DFT results

Cu3CS4 in I-42m, tetragonal, +0.5% [001] uniaxial strain by HISS => computed bandgap 0.0 eV
CrZrAs in Pnma, orthorhombic, in the ZrCrP lattice by HSE06 => computed bandgap 0.0 eV
Ag2TiWO6 in R3, on the lattice of Ag2HfWO6 by PBEsol => computed bandgap 2.0 eV
Al5Zn2Ti in C2/m, monoclinic, (010) biaxial strain, ε = -2% by HSE06 => computed bandgap 0.0 eV
CTe2 (carbon ditelluride) in Cmce, orthorhombic by mTASK => computed bandgap 1.7 eV
Sn2Pb3MgSe6 in P3m1, trigonal, +2% [11-20] uniaxial strain by r2SCAN => computed bandgap 0.2 eV
NbSn3N in Pm-3m, cubic by PBEsol+DMFT => computed bandgap 0.0 eV
Pt2TiS3Se3 in P3m1, trigonal, (0001) biaxial strain, ε = +1.6% by HSEsol => computed bandgap 0.7 eV